First-principles data

| Compound | Symmetry | Case | Method | Remark | Formation energy per atom [eV per atom] | observed |
|---|---|---|---|---|---|---|
| BaSrAgP | F-43m | - | HSE06 | - | -0.67 | - |
| ZrSi6C3Ge4 | Imm2 | - | PET-OMAD-S (machine-learned potential) | - | 0.17 | - |
| Ag6AlSn3 | Cm | - | LDA | doubtful: it includes the strain energy of another functional's geometry | 0.05 | - |
| HfTi2SiC4 | P3m1 | - | r²SCAN-L | - | -0.31 | - |
| Hf3Pt | Cmcm | - | r2SCAN | - | -0.59 | - |
| pyrochlore Bi2Ir2O7 | - | - | MACE-MPA-0 (machine-learned potential) | - | -1.19 | - |
| Cs2NbO3F | I4mm | - | RPA@r²SCAN | - | -2.69 | - |
| Au3VO4 | I-42m | - | r2SCAN | - | -0.70 | - |
| Ba3PdO4 | R-3c | - | r2SCAN | - | -2.15 | - |
| SrCoGaO6 | P-31m | - | PBEsol | - | -1.31 | - |
| Hf4CoSe8 | C2/m | - | r2SCAN | - | -1.37 | - |
| Rb2CdGeSe4 | I-4 | I-4 order with 33% unlike pairs | PBEsol | doubtful: it relaxed to a cell whose proportions differ from the given one's by over 8% | -0.67 | - |
| Zr3Fe2Rh | P4/mmm | - | LDA | - | -0.47 | - |
| Sr8Ir4CoCu3 | R3m | - | LDA | doubtful: it includes the strain energy of another functional's geometry | -0.06 | - |
| Ti3TaIn2C2 | P3m1 | - | GAM | - | -0.33 | - |
| CrV2NbN4 | C2/m | - | PBEsol | - | -1.03 | - |
| Sc3CuO | P4/mbm | - | r²SCAN+D3(BJ) | - | -1.45 | - |
| YTe | P-6m2 | - | MACE-MPA-0 (machine-learned potential) | - | -1.36 | - |
| TaMn2S6 | C2/m | spins ferromagnetic | r²SCAN+D3(BJ) | - | -0.98 | - |
| Pd5SnGe | P4/mmm | - | SCAN | doubtful: it includes the strain energy of another functional's geometry | -0.56 | - |
| La2Ag3Ni | Pmm2 | - | r2SCAN | - | -0.24 | - |
| PbSn2HgTe4 | Imma | Imma order with 46% unlike pairs | r2SCAN | - | -0.26 | - |
| Ag2Li2RhO4 | C2/m | - | SevenNet-l3i5 (machine-learned potential) | - | -0.83 | - |
| Mg3Zn3Se5Te | P3m1 | - | r2SCAN | - | -1.09 | - |
| CdZn2Bi2 | P-3m1 | - | HSE06 | doubtful: it includes the strain energy of another functional's geometry | 0.08 | - |
| GaSe | I4/mmm | - | r²SCAN-L | - | -0.41 | GaSe (phase not stated): formation enthalpy -158.99 kJ/mol (298 K) |
| GeBi2S2Te2 | Imm2 | - | PBEsol | - | -0.14 | - |
| Ca2AuO2Cl | R-3m | - | PBEsol | - | -2.20 | - |
| LaHfP2 | R-3m | - | HSE06 | doubtful: it includes the strain energy of another functional's geometry | -1.59 | - |
| FePtNi4 | Cmmm | - | PBEsol | - | -0.09 | - |
| CSe2 | P63/mmc | - | TPSS | doubtful: it includes the strain energy of another functional's geometry | 1.51 | - |
| Fe3Mn2Pt4Ag3 | P2/m | - | PBEsol | - | 0.09 | - |